Simulation summary

crystal	space group	case	theory	computed largest spacing between adjacent energy levels near the Fermi level [eV]	computed energy gap between occupied and unoccupied states [eV]	experiment
CdCu<sub>2</sub>S<sub>3</sub>SiTe	Cm	P<sub>S</sub> defect (site 1 of 2), 1 in 12	DFT-HSE06	1.277	0.000	-
SiO2	P6322	Te substituting for Si, 1 in 12	HSEsol	4.987	4.987	undoped SiO2 (quartz, P3121): band gap = 9.0 eV (approximate)